First-principles data

Task: estimate the r²SCAN-D4/SMD//B3LYP-D4 result for the aqueous cleavage of the Si-O bond of SiF3-OSiH3 (a cluster model of SiO2) by water (helped by NH4⁺) (with 3 extra explicit water molecules and 1 M etchant, via an associative route) (remark: this method missed its lab check).
Answer: Gibbs free energy of the third intermediate (adduct) relative to the separated reactants at 25 °C 27.3 kJ mol⁻¹, relative Gibbs energy of TS4 (Si-O bond breaking, 25 °C, separated reactants set to zero) 36.6 kJ mol⁻¹ and G_rel of the product complex (25 °C, reference: infinitely separated reactants) 25.2 kJ mol⁻¹

Task: estimate the LC-ωPBE-D3(BJ)/SMD//B3LYP-D4 result for aqueous-phase scission of the titanium–oxygen bond in TiF3-OTi(OH)3 (a molecular model for TiO2) by the HF2⁻ ion (plus 3 explicit H2O, etchant conc. 1 M, route beginning with attachment of the incoming group to the metal) (remark: this method missed its lab check; includes the metal's uptake of water; the metal may hold too few waters; forms with a further bridge, which can be much lower, were left out).
Answer: IM3 free energy (ΔG) measured from the separate reactants at 25 °C with a new group other than water attached to the metal before bond cleavage -63.6 kJ mol⁻¹, relative Gibbs energy of TS4 (Ti-O bond breaking, 25 °C, separated reactants set to zero) -23.6 kJ mol⁻¹ and G_rel of the product complex (25 °C, reference: infinitely separated reactants) -59.8 kJ mol⁻¹